Al$_{6}$As$_{5}$P (Cm, #8), (010) surface plane, slab thickness = 6.0 Å / PBE+D3(BJ) / VBM depth below vacuum: 5.32 eV